DFT results

| Crystal | Space group | Case | Functional | Result |
|---|---|---|---|---|
| Ta$_{2}$Au | I4/mcm | on the lattice of Zr2Au | DFT (r2SCAN) | N(E) within ~0.2 eV of E$_{F}$ 0.986 states/eV per atom; directionally averaged bare plasma frequency 3.437 eV; ab-plane unscreened plasma frequency 2.821 eV; ω$_{p}$ ∥ c 4.418 eV; direction-averaged resistivity scaling figure of merit (ρ$_{0λ}$) 14.99 10⁻¹⁶ Ω m²; ρ$_{0λ}$ within the basal plane 20.08 10⁻¹⁶ Ω m² |
| LaNiZnSi | R3m | - | DFT-PBEsol | N(E) within ~0.2 eV of E$_{F}$ 0.712 states/eV per atom; mean carrier speed at the Fermi energy 3.323 10⁵ m/s; G$_{VRH}$ 41.08 GPa; VRH-averaged elastic modulus E 107.6 GPa; C11 179.3 GPa; C12 81.58 GPa |
| Hf4Al2CF | P-3m1 | - | DFT (LDA) | N(E) within ~0.2 eV of E$_{F}$ 0.482 states/eV per atom |
| BaSrZn2SiGa | P3m1 | on the lattice of BaSrZn2SiSn | vdW-DF2 | N(E) within ~0.2 eV of E$_{F}$ 0.741 states/eV per atom |
| SnSiC | P-3m1 | - | rVV10 | N(E) within ~0.2 eV of E$_{F}$ 0.109 states/eV per atom |
| Mg$_{2}$GaSi | Amm2 | - | r2SCAN-L | N(E) within ~0.2 eV of E$_{F}$ 0.176 states/eV per atom; mean carrier speed at the Fermi energy 9.165 10⁵ m/s |
| TiP | R3m | - | DFT (LDA) | N(E) within ~0.2 eV of E$_{F}$ 0.367 states/eV per atom; mean carrier speed at the Fermi energy 2.728 10⁵ m/s; directionally averaged bare plasma frequency 2.072 eV; ab-plane unscreened plasma frequency 2.298 eV; direction-averaged resistivity scaling figure of merit (ρ$_{0λ}$) 33.35 10⁻¹⁶ Ω m²; ρ$_{0λ}$ within the basal plane 27.38 10⁻¹⁶ Ω m² |
| BaAl$_{2}$GaSi | I4mm | - | DFT (r2SCAN) | N(E) within ~0.2 eV of E$_{F}$ 0.480 states/eV per atom |
| WMoSn | I4/mmm | -1% biaxial strain in the (001) plane | HSE12s | N(E) within ~0.2 eV of E$_{F}$ 0.219 states/eV per atom; strain energy 4.757 meV/atom; mean biaxial stress (tension positive) -3.901 GPa |
| W$_{4}$Ru | I4/m | - | r2SCAN+SOC | N(E) within ~0.2 eV of E$_{F}$ 0.768 states/eV per atom |
| IrPtNiSi$_{3}$ | R3m | on the lattice of CoPtNiSi3 | DFT-PBEsol | N(E) within ~0.2 eV of E$_{F}$ 0.437 states/eV per atom |
| Ta$_{2}$V$_{2}$WMn | P4mm | - | HISS | N(E) within ~0.2 eV of E$_{F}$ 0.590 states/eV per atom |
| LaAl$_{2}$Si$_{2}$ | P-3m1 | +1% biaxial strain in the (0001) plane | r2SCAN+rVV10 | N(E) within ~0.2 eV of E$_{F}$ 0.359 states/eV per atom; strain energy 1.716 meV/atom; mean biaxial stress (tension positive) 1.257 GPa |
| B2 NiAl | Pm-3m | - | HISS | N(E) within ~0.2 eV of E$_{F}$ 0.274 states/eV per atom; mean carrier speed at the Fermi energy 10.51 10⁵ m/s |
| MgHf$_{4}$InN$_{2}$ | P-6m2 | on the lattice of MgTi4InN2 | hybrid DFT (HSE06) | N(E) within ~0.2 eV of E$_{F}$ 0.280 states/eV per atom |
| Mg$_{5}$C | R-3m | - | rVV10 | N(E) within ~0.2 eV of E$_{F}$ 0.487 states/eV per atom |